Calculated properties

With HSE06, we obtain for P_Ge–B_Ge in diamond-cubic Ge in Fd-3m, No. 227 (at the measured lattice, charge 0, C3v symmetry, local vibrational mode: the highest of 4, 2-fold degenerate) a harmonic frequency calculated in the 64-atom host supercell with one k-point of 548 cm-1.

Calculations on one CO molecule on free-standing monolayer 1H-MoS2 with a vacancy of one Mo and all its six S neighbours (chemisorbed) with r²SCAN+rVV10 (remark: one such state, which may not be the lowest) yield a center-of-mass distance from the midplane of the sheet of 0.00 Å, a lateral dist. from CoM to defect center of 0.93 Å, an acute angle between the line from the molecule's O to its C and the sheet's normal of 90 degrees, an atoms-in-molecules (AIM) net charge of the molecule of -1.09 e, a minimum C(molecule)–Mo(membrane) separation of 1.96 Å and an O-C bond length in the molecule of 1.261 Å.

With r²SCAN+rVV10, we obtain for one NO molecule in amorphous Si28B24N54C8H10 cell representing SiBCN with 8 at.% H (at one cell's lowest site, centred 3.01 Å from the nearest atom of the undisturbed glass, closest contact N to H 2.44 Å, at rest) (remark: the glass is a bond-switching model; the search can miss sites where the gas takes an electron or reacts; for the intact gas, which may also react with the glass) a rigid-host harmonic ω_max of the guest of 1990 cm-1, a 2nd highest harmonic eigenfrequency of the guest with the glass immobilised of 150 cm-1, a 3rd highest harmonic frequency of the guest (host atoms fixed) of 130 cm-1, a 4th highest harmonic frequency of the guest (host atoms fixed) of 100 cm-1, a 5th highest harmonic frequency of the guest (host atoms fixed) of 90 cm-1 and a 6th highest harmonic frequency of the guest (host atoms fixed) of 70 cm-1.

With HSE06 ΔSCF on r²SCAN+rVV10 geometries, we obtain for a Si atom (in Cl2HOSi; bonded to O and 2 Cl, and to O of the surface) of the adsorbed product of the step O-SiCl3* + H2O → O-SiCl2(OH)* + HCl (earlier: SiCl4 binds at O-H and loses Cl as HCl) on a-InGaZnO4 (6.9 OH/nm²) (coverage 0.86 per nm²) (remark: not checked against measurements; one small patch, and a learned potential made the glass; the surface is metastable, as it has a lower form; the product may have lower forms) a Si 2p3/2 CLS relative to Si coordinated to 4 Cl in an isolated SiCl4 molecule of -2.59 eV.

Calculations on an O atom (bonded to 3 Ga; 1.68 Å from the defect) at interstitial H (charge +1; as a hydroxyl; nearest metals Ga at 2.5 Å, Ga at 2.6 Å, In at 2.8 Å, Ga at 2.8 Å and Ga at 2.8 Å) in amorphous InGaO_x (In/Ga = 1/5) with r²SCAN (remark: not checked against measurements; a learned potential made the glass; includes a lasting rearrangement of the glass; without the cell's charged background, about 0.2 eV higher per unit of positive charge; with the core hole its sign may differ) yield an initial-state O 1s binding energy relative to the average for oxygen in the defect-free film of 0.73 eV and a change in the atom's initial-state O 1s binding energy on introducing the defect of 0.39 eV.

Calculations on the reaction Si2Cl6* → 2 SiCl3* on Ni-terminated δ-Ni2Si(100) (axes b < a < c) precovered with 13.4 Si per nm² (1.05 nm² cell) with harmonic transition-state theory on rev-vdW-DF2 (remark: this method missed its lab check on clean surfaces' barriers; the surface itself rearranges; a lower path, on which other bonds change too, may exist; only an estimate, as no saddle converged) yield a base-10 logarithm of the per-site reverse rate constant in s⁻¹ at 300 °C and unit coverages of -8.5.

Calculations on an O atom (bonded to 2 Ga and 1 Zn; 2.87 Å from the defect) at an O vacancy (charge 0; the missing O was bonded to 2 Ga and 1 Zn; nearest metals Ga at 1.7 Å, Zn at 1.9 Å, Ga at 2.9 Å, Ga at 3.0 Å and Ga at 3.6 Å) in amorphous GaZnO_x (Ga/Zn = 1/1) with r²SCAN (remark: such values missed their lab check; a learned potential made the glass; includes a lasting rearrangement of the glass; the sign means little, as η is near 1) yield a ¹⁷O quadrupole coupling constant (C_Q) of 3.88 MHz and an electric-field-gradient (EFG) asymmetry η of 0.97.

With LDA on r²SCAN+rVV10 geometries, we obtain for a free-standing (110) film of 8 cation layers cut from monoclinic (P21/c) Hf0.5Zr0.5O2 (Hf and Zr in alternate planes, with 1 × (O added as a peroxide) on each face per 38 Å² cell) (remark: not checked against measurements) a γ_surf (mean of both faces, relative to the crystal and free O2 at 0 K) of 1.6 J/m², a relative energy ΔE taking the bulk m-phase (P21/c) and isolated O2 at 0 K as zero of 462.8 meV per cation, a total energy of the corresponding bulk phase relative to the bulk m-phase (P21/c) of 0.3 meV per cation, a ΔE per O added as peroxide (from bare film + O2, ΔE < 0 favourable) of -0.208 eV and an absolute vacuum-level difference between the two surfaces of 0.07 eV.

Calculations on a Ba_Al center in ScAl7N8 in Cm, No. 8 (an ordered alloy, on the 2a site with 4 N neighbours at a mean 1.91 Å, with the pure elements as reservoirs) with HSE06 (remark: a lower state may be missing; not checked against measurements) yield a formation energy (charge -1, Fermi level at VBM) of 8.23 eV.

With DD-r²SCAN, we obtain for a P_O center in rutile SnO2 (net spin 0 μB at charge +7 and 1 μB at charge +6, in a metastable form at charge +6) (remark: it has rearranged away from the named sites; one charge is never the lowest (negative U); an unsure charge correction; such values missed their lab check) a vertical absorption energy for exciting an electron from the defect at charge +6 to the conduction band of 3.08 eV and a vertical photoluminescence energy for hole capture at charge +6 of 0.91 eV.

Calculations on Vac_N–B_N in h-BN in P6_3/mmc, No. 194 (at the measured lattice, charge 0, spin 1/2, about Cs symmetry, nucleus: B with 2 N at 1.43 to 1.46 Å, 3.56 Å from the atom with the most spin) with r²SCAN on HSE06 geometries yield a ¹¹B quadrupolar coupling constant C_Q of 3.61 MHz and a site spin magnetisation (Voronoi-cell integration) of 0.020 electrons.

Calculations on an α-In2Se3-type GaInSe3 monolayer ordered Se-Ga-Se-In-Se upward (the polar form is the one with its fourfold metal below, uniform polarization reversal at fixed lattice) with LDA (remark: not checked against measurements) yield a ΔE_sw from the polar form of 382.76 meV per 5-atom cell and a reversed-to-polar switching barrier of 25.09 meV per 5-atom cell.

With rev-vdW-DF2, we obtain for the step SiH4* + F* → SiH3* + HF* on Si-terminated NbSi2(10-12) at a pre-existing F coverage of 16.3 per nm² (1.53 nm² cell) (remark: this method missed its lab check on clean surfaces' barriers; the surface itself rearranges; the layer rearranges into a higher form than its reference, and a lower one may exist; the layer has a lower arrangement that the search missed; may include a further rebuilding of the surface; only an estimate, as no saddle converged) a reverse activation energy relative to the separately adsorbed products of 1.44 eV.

With harmonic transition-state theory on r²SCAN+rVV10//rev-vdW-DF2, we obtain for the reaction RhCp(CO)* → Rh(CO)* + (Cp)* on Rh(111) (remark: the same calculation in rev-vdW-DF2 missed its lab check on barriers; an adsorbate's ring lies on the surface, and has nearly left its metal; DFT didn't follow the whole path; the slab's lower magnetic state isn't used) a log10(k_1/s⁻¹), forward step, T = 200 °C of 4.4, a log10(k_1/s⁻¹), forward step, T = 300 °C of 6.0 and a log10(k_1/s⁻¹), forward step, T = 400 °C of 7.1.

With PBEsol on r²SCAN geometries, we obtain for a-SiOₓ with x = 1.5 and one extra Co atom (charge -1, Fermi level at mid-gap, mean over cells' lowest sites) (remark: not checked against measurements; the glass is a bond-switching model) a dissolution energy relative to bulk Co of 1.96 eV and a solution energy (atomic Co reference) of -3.86 eV.

With r²SCAN+rVV10, we obtain for rock salt GaN with Li on 12.5% of the cation sites and Zr on 25% of the cation sites (stress-free, one quasi-random Ga30Zr12Li6N48 cell) a unit-cell volume per cation site of 21.35 Å³.

With r²SCAN on r²SCAN+rVV10 geometries, we obtain for intact adsorbed Zr(NEtMe)4 on bare cubic TaN(100), distorted (coverage 0.65 per nm²) (remark: the thin slab distorts; the surface is metastable, as it has a lower form) a work function of the adsorbate-covered surface of 2.42 eV.

With r²SCAN+rVV10, we obtain for an isolated O adatom on Ag(100) (remark: this method missed its lab check on barriers) an activation energy for adatom hopping along the easiest direction of 0.906 eV.

Calculations on the first transition state in the aqueous cleavage of the Ge-O bond of Ge(OH)3-OGe(OH)3 (a cluster model of GeO2) by water (2 further explicit waters, in pure water, associative path; at this point: Ge-O forms) with B3LYP-D4/C-PCM yield an interatomic distance r(Ge-O) for the bond to the departing group of 1.763 Å, a magnitude of the imaginary wavenumber of 43 cm-1, an interatomic distance r(Ge-O) for the developing bond of 2.597 Å and a forming bond–leaving group bond angle of 79 deg.

Calculations on Zn_Al–Be_Al in w-AlN (charge +1, spin 3/2, about Cs symmetry, nucleus: N with 1 Be at 1.77 Å, 2 Al at 1.92 Å and 1 Zn at 2.17 Å, 3.11 Å from the atom with the most spin) with PBEsol on HSE06 geometries (remark: a lower, rearranged state exists; a state with opposed spins is lower; the ground state is unsure; not a gapped ground state in this method) yield a ¹⁴N Fermi contact hyperfine constant of 4.15 MHz, a nitrogen-14 anisotropic hyperfine parameter (A∥ − a)/2 of 6.54 MHz, a quadrupolar coupling constant C_Q for nitrogen-14 of 4.05 MHz and a site spin magnetisation (Voronoi-cell integration) of 0.492 electrons.

Calculations on an extra Ru atom in amorphous TiSi2O6 (charge 0, mean over cells) with r²SCAN (remark: a learned potential made the glass; an electronic state is unsure; charge or spin leaves the guest in some cells; a saddle is unconfirmed) yield a Ru Bader charge, transition-state configuration of migration of 0.70 e, a M_tot at the migration TS of 2 Bohr magnetons, a NN distance of Ru (migration transition state, TS) of 2.02 Å and a strain energy of the glass at the transition state of migration of 2.53 eV.

Calculations on an S vacancy near the interface of amorphous SiO2 on monolayer MoS2 (1.5 Å into the monolayer MoS2 from interface 1, at a site bonded to 3 Mo, Fermi level at the VBM of monolayer MoS2, against orthorhombic S8) with HSE06+D3(BJ) (remark: one site in one model; a broken-symmetry spin state; not checked against measurements) yield a formation energy, charge state -1 of 4.90 eV.

With r²SCAN+rVV10//rev-vdW-DF2, we obtain for NH3* + Cl* → NH2* + HCl* over Ir(111) at an Cl precoverage of 7.8 per nm² (1.03 nm² cell) (remark: the same calculation in rev-vdW-DF2 missed its lab check on clean surfaces' barriers; the layer rearranges into a higher form than its reference, and a lower one may exist; the barrier may be too high, as the path starts above the reactants' lowest state; the search may have missed a lower arrangement of the layer) an activation energy E_a (reference: reactants adsorbed separately) of 1.98 eV and a reverse activation energy relative to the separately adsorbed products of 0.40 eV.

Calculations on t-Hf0.5Zr0.5O2 (P42/nmc) with 3.12% C on the anion sites and 3.12% compensating O vacancies (per O site) (stress-free, one quasi-random Hf16Zr16C2O60 cell) with HSE06 on r²SCAN+rVV10 geometries (remark: the same calculation in r2SCAN+rVV10 missed its lab check) yield a ΔE vs. Pca2_1 of 7.5 meV per formula unit.

With RPBE//rev-vdW-DF2, we obtain for the dissociation of adsorbed Si3H8 into adsorbed SiH3SiH2SiH2 and H on Cl-covered, Si-terminated tetragonal MoSi2(112) (8.1 Cl nm⁻²) (1.24 nm² cell) (remark: the surface itself rearranges; the layer has a lower arrangement that the search missed; the layer rearranges into a higher form than its reference, and a lower one may exist; may include a further rebuilding of the surface; the reactant is unbound in this method, so this means little) an E_a from the adsorbed reactant of 2.07 eV.

Calculations on neutral Si–O bond hydrolysis in Si(OSiH3)F2–OSiH3 (SiO2 cluster model) in water (no further explicit waters, etchant at 1 mol/L, direct path with no adduct) with r²SCAN-D4/SMD//B3LYP-D4 (remark: this method missed its lab check; the change with temperature is unreliable) yield a log10 of the Eyring rate constant per bond (s⁻¹) in pure water at 80 °C of -5.4 and a log10 of the Eyring rate constant per bond (s⁻¹) in pure water at 160 °C of -3.0.

Calculations on the reaction O-H* + GaMe3 → O-GaMe2* + CH4 (first ligand exchange) on hydroxylated m-HfO2(-111) (2.3 terminal OH nm⁻², 2.3 bridging OH nm⁻²) (1.31 nm² cell) with r²SCAN+rVV10 (remark: other bonds change too) yield a change in the slab's outward dipole per supercell on going from the initial surface to the saddle point of 0.07 e Å, an ε_HOMO of the product slab relative to the vacuum level after removal of any volatile product of -6.57 eV, a lowest unoccupied orbital energy of the slab on the vacuum scale after the step, once any gaseous product has left of -1.85 eV and a Δμ_⊥ per cell after the step vs. the surface before it (positive outward, any gas product removed) of 0.27 e Å.

Calculations on an O atom (bonded to 1 In and 2 Ga; 3.98 Å from the defect) at an O vacancy holding two H (charge +2; as one H on metal and a hydroxyl; the missing O was bonded to 3 In and 1 Ga; nearest metals In at 2.0 Å, In at 2.2 Å, Ga at 2.4 Å, In at 2.8 Å and In at 3.8 Å) in amorphous InGaO_x (In/Ga = 1/1) with r²SCAN (remark: such values missed their lab check; a learned potential made the glass) yield a ¹⁷O quadrupole coupling constant (C_Q) of 5.76 MHz and an electric-field-gradient (EFG) asymmetry η of 0.20.

With HSE06, we obtain for Zr_Si–Al_Si in α-quartz SiO2 in P3_221, No. 154 (charge 0, spin 1/2, about C1 symmetry, nucleus: Si with 4 O at 1.60 to 1.62 Å, 3.46 Å from the atom with the most spin) (remark: HSE06, which gave the structure, may spread the hole too far) a site spin magnetisation (Voronoi-cell integration) of -0.001 electrons, an atomic s spin population ρ_s (PAW sphere) of -0.001 electrons, a PAW-sphere p spin population of the atom of -0.002 electrons and a d contribution to the site's PAW-sphere spin magnetisation of 0.002 electrons.

Calculations on antipolar orthorhombic (Pbca) Hf0.5Zr0.5O2 doped with 12.5 cat.% Gd, charge-compensated by oxygen vacancies on 3.12% of the O sites (clamped to the polar phase's (001) plane at +2% biaxial strain, in its own lowest orientation, one quasi-random Hf14Zr14Gd4O62 cell) with r²SCAN (remark: not checked against measurements) yield a minimum pseudocubic lattice parameter of 5.021 Å, a b_pc (a_pc ≤ b_pc ≤ c_pc) of 5.200 Å and a longest cell edge in the pseudocubic setting of 5.391 Å.

With LDA, we obtain for perovskite-phase SrZrO3 with 1 magnesium and 1 tungsten co-substituted for zirconium in every 8 formula units (lowest arrangement found, stress-free, space group P-1, pseudocubic axes a ≤ b ≤ c) (remark: the same calculation in PBEsol on the r2SCAN+rVV10 structure missed its lab check) an electronic dielectric constant along a of 4.69, an ε_∞ along b of 4.71 and an optical permittivity ε_∞ along c of 4.68.

Calculations on Ga_Si–B_C in 4H-SiC (in its lowest form at each charge) with DD-r²SCAN (remark: the pair may not be bound; not checked against measurements) yield a trap level E_t − E_v (−/2−) of 2.10 eV, a pressure coefficient of the (-1/-2) charge transition level with respect to the valence band edge of 5 meV/GPa and a pressure coefficient of E_C − ε(-1/-2) of -1 meV/GPa.